compound	space group	theory	result
C15 EuRh2	-	r²SCAN	Rh–Rh nearest-neighbor distance 2.68 angstrom; minimum Eu–Rh interatomic distance 3.15 angstrom
Y2Pt6B	R-3m, no. 166	r²SCAN	minimum Pt–B interatomic distance 2.16 angstrom; minimum Y–Pt interatomic distance 2.90 angstrom
SrCaY2Te4	P2/m, no. 10	r2SCAN+rVV10	minimum Y–Te interatomic distance 3.08 angstrom; minimum Ca–Te interatomic distance 3.17 angstrom; minimum Sr–Te interatomic distance 3.22 angstrom
KRhF6	R-3, no. 148	r²SCAN	minimum Rh–F interatomic distance 1.87 angstrom; minimum K–F interatomic distance 2.83 angstrom
Zr6NbAl5	P2/m	r²SCAN	minimum Zr–Al interatomic distance 2.92 angstrom; minimum Zr–Nb interatomic distance 2.95 angstrom
MgTi	Pmmn, no. 59	r²SCAN	Ti–Ti nearest-neighbor distance 2.81 angstrom; Mg–Mg nearest-neighbor distance 2.93 angstrom
Ca2RhPt2	Immm, no. 71	r²SCAN	Pt–Pt nearest-neighbor distance 2.60 angstrom; minimum Rh–Pt interatomic distance 2.62 angstrom; minimum Ca–Pt interatomic distance 2.95 angstrom
ScPdGe	P-6m2, no. 187	r²SCAN	minimum Pd–Ge interatomic distance 2.49 angstrom; minimum Sc–Pd interatomic distance 2.96 angstrom